{"formula": "Cr2 O8 Pb1 Te1", "sg": "Cmmm, #65", "case": "temperature: 300, mass of: Pb, mass: 118.7", "xc": "Boltzmann equation in r2SCAN+U, with Pb's mass set to 118.7", "remark": "without scattering by spins", "lattice thermal conductivity along the b axis at 300 K (BTE, r2SCAN+U) with the atomic mass of one element modified [W/m·K]": 19.71, "r²SCAN+U Boltzmann transport lattice thermal conductivity κ_lat along c at 300 K with one element assigned a different mass [W/m·K]": 27.14}
{"formula": "cadmium manganese tin oxide CdMnSnO4", "sg": "Imma, #74", "case": "temperature: 300, mass of: Mn, mass: 112.4", "xc": "Boltzmann equation in r2SCAN+U, with Mn's mass set to 112.4", "remark": "without scattering by electrons or spins", "lattice thermal conductivity along the b axis at 300 K (BTE, r2SCAN+U) with the atomic mass of one element modified [W/m·K]": 10.42, "r²SCAN+U Boltzmann transport lattice thermal conductivity κ_lat along c at 300 K with one element assigned a different mass [W/m·K]": 7.93}
{"formula": "normal spinel CoGa2O4", "case": "temperature: 300, mass of: Ga, mass: 52.0", "xc": "Boltzmann equation in r2SCAN+U, with Ga's mass set to 52", "remark": "without scattering by spins", "lattice thermal conductivity along the b axis at 300 K (BTE, r2SCAN+U) with the atomic mass of one element modified [W/m·K]": 24.67, "r²SCAN+U Boltzmann transport lattice thermal conductivity κ_lat along c at 300 K with one element assigned a different mass [W/m·K]": 24.67}
{"formula": "magnesium zinc nickel oxide Mg30ZnNiO32", "sg": "P4/mmm, #123", "case": "temperature: 300, mass of: Zn, mass: 118.7", "xc": "Boltzmann equation in r2SCAN+U, with Zn's mass set to 118.7", "remark": "without scattering by spins", "lattice thermal conductivity along the b axis at 300 K (BTE, r2SCAN+U) with the atomic mass of one element modified [W/m·K]": 26.14, "r²SCAN+U Boltzmann transport lattice thermal conductivity κ_lat along c at 300 K with one element assigned a different mass [W/m·K]": 25.99}
{"formula": "zinc manganese iron oxide ZnMnFe4O8", "sg": "F-43m, #216", "case": "temperature: 300, grain: 50, mass of: Zn, mass: 209.0", "xc": "Boltzmann equation in r2SCAN+U, with Zn's mass set to 209", "remark": "without scattering by spins", "lattice thermal conductivity along the b axis at 300 K (BTE, r2SCAN+U) with the atomic mass of one element modified [W/m·K]": 11.46, "r²SCAN+U Boltzmann transport lattice thermal conductivity κ_lat along c at 300 K with one element assigned a different mass [W/m·K]": 11.46, "orientation-averaged lattice thermal conductivity κ_lat with boundary scattering in 50 nm grains and a modified mass for one element (r²SCAN+U, BTE, T = 300 K) [W/m·K]": 4.17}
{"formula": "MgMo2O4", "sg": "Fd-3m", "case": "temperature: 300, mass of: Mg, mass: 240.0", "xc": "Boltzmann equation in r2SCAN+U, with Mg's mass set to 240", "remark": "without scattering by spins", "lattice thermal conductivity along the b axis at 300 K (BTE, r2SCAN+U) with the atomic mass of one element modified [W/m·K]": 18.62, "r²SCAN+U Boltzmann transport lattice thermal conductivity κ_lat along c at 300 K with one element assigned a different mass [W/m·K]": 18.62}
{"formula": "NiTeO3", "sg": "Pnma", "case": "temperature: 300, grain: 20, mass of: Te, mass: 72.6", "xc": "Boltzmann equation in r2SCAN+U, with Te's mass set to 72.6", "remark": "without scattering by spins", "lattice thermal conductivity along the b axis at 300 K (BTE, r2SCAN+U) with the atomic mass of one element modified [W/m·K]": 5.23, "r²SCAN+U Boltzmann transport lattice thermal conductivity κ_lat along c at 300 K with one element assigned a different mass [W/m·K]": 4.70, "orientation-averaged lattice thermal conductivity κ_lat with boundary scattering in 20 nm grains and a modified mass for one element (r²SCAN+U, BTE, T = 300 K) [W/m·K]": 2.69}
{"formula": "RaCr2O6", "sg": "Cmcm", "case": "temperature: 300, mass of: Ra, mass: 137.3", "xc": "Boltzmann equation in r2SCAN+U, with Ra's mass set to 137.3", "remark": "without scattering by spins", "lattice thermal conductivity along the b axis at 300 K (BTE, r2SCAN+U) with the atomic mass of one element modified [W/m·K]": 1.63, "r²SCAN+U Boltzmann transport lattice thermal conductivity κ_lat along c at 300 K with one element assigned a different mass [W/m·K]": 4.65}
{"formula": "spinel CoCr2O4", "sg": "Fd-3m, #227", "case": "temperature: 300, mass of: Cr, mass: 69.7", "xc": "Boltzmann equation in r2SCAN+U, with Cr's mass set to 69.7", "remark": "without scattering by spins", "lattice thermal conductivity along the b axis at 300 K (BTE, r2SCAN+U) with the atomic mass of one element modified [W/m·K]": 53.45, "r²SCAN+U Boltzmann transport lattice thermal conductivity κ_lat along c at 300 K with one element assigned a different mass [W/m·K]": 53.45}
{"formula": "bismuth manganese indium oxide BiMnInO5", "sg": "Pbam, #55", "case": "temperature: 300, mass of: In, mass: 27.0", "xc": "Boltzmann equation in r2SCAN+U, with In's mass set to 27", "remark": "without scattering by spins", "lattice thermal conductivity along the b axis at 300 K (BTE, r2SCAN+U) with the atomic mass of one element modified [W/m·K]": 3.12, "r²SCAN+U Boltzmann transport lattice thermal conductivity κ_lat along c at 300 K with one element assigned a different mass [W/m·K]": 5.33}
{"formula": "GaCrTeO6", "sg": "P42nm", "case": "temperature: 300, mass of: Cr, mass: 103.0", "xc": "Boltzmann equation in r2SCAN+U, with Cr's mass set to 103", "remark": "without scattering by spins", "lattice thermal conductivity along the b axis at 300 K (BTE, r2SCAN+U) with the atomic mass of one element modified [W/m·K]": 27.94, "r²SCAN+U Boltzmann transport lattice thermal conductivity κ_lat along c at 300 K with one element assigned a different mass [W/m·K]": 36.65}
{"formula": "8H-Ba2CrTaO6", "case": "temperature: 300, mass of: Ta, mass: 92.9", "xc": "Boltzmann equation in r2SCAN+U, with Ta's mass set to 92.9", "remark": "without scattering by spins", "lattice thermal conductivity along the b axis at 300 K (BTE, r2SCAN+U) with the atomic mass of one element modified [W/m·K]": 5.92, "r²SCAN+U Boltzmann transport lattice thermal conductivity κ_lat along c at 300 K with one element assigned a different mass [W/m·K]": 5.56}
{"formula": "magnesium nickel oxide MgNi4O8", "sg": "R-3m, #166", "case": "temperature: 300, mass of: Mg, mass: 139.0", "xc": "Boltzmann equation in r2SCAN+U, with Mg's mass set to 139", "remark": "without scattering by spins", "lattice thermal conductivity along the b axis at 300 K (BTE, r2SCAN+U) with the atomic mass of one element modified [W/m·K]": 24.86, "r²SCAN+U Boltzmann transport lattice thermal conductivity κ_lat along c at 300 K with one element assigned a different mass [W/m·K]": 8.09}
{"formula": "Ni2GeO4", "sg": "Fd-3m", "case": "temperature: 300, mass of: O, mass: 27.0", "xc": "Boltzmann equation in r2SCAN+U, with O's mass set to 27", "remark": "without scattering by spins", "lattice thermal conductivity along the b axis at 300 K (BTE, r2SCAN+U) with the atomic mass of one element modified [W/m·K]": 29.62, "r²SCAN+U Boltzmann transport lattice thermal conductivity κ_lat along c at 300 K with one element assigned a different mass [W/m·K]": 29.62}
{"formula": "titanium vanadium oxide Ti2V4O9", "sg": "P-3c1, #165", "case": "temperature: 300, grain: 50, mass of: Ti, mass: 150.0", "xc": "Boltzmann equation in r2SCAN+U, with Ti's mass set to 150", "remark": "without scattering by spins", "lattice thermal conductivity along the b axis at 300 K (BTE, r2SCAN+U) with the atomic mass of one element modified [W/m·K]": 11.69, "r²SCAN+U Boltzmann transport lattice thermal conductivity κ_lat along c at 300 K with one element assigned a different mass [W/m·K]": 11.50, "orientation-averaged lattice thermal conductivity κ_lat with boundary scattering in 50 nm grains and a modified mass for one element (r²SCAN+U, BTE, T = 300 K) [W/m·K]": 4.04}
{"formula": "titanium vanadium oxide TiV2O4", "sg": "Fd-3m, #227", "case": "temperature: 300, mass of: Ti, mass: 178.5", "xc": "Boltzmann equation in r2SCAN+U, with Ti's mass set to 178.5", "remark": "without scattering by spins", "lattice thermal conductivity along the b axis at 300 K (BTE, r2SCAN+U) with the atomic mass of one element modified [W/m·K]": 26.37, "r²SCAN+U Boltzmann transport lattice thermal conductivity κ_lat along c at 300 K with one element assigned a different mass [W/m·K]": 26.37}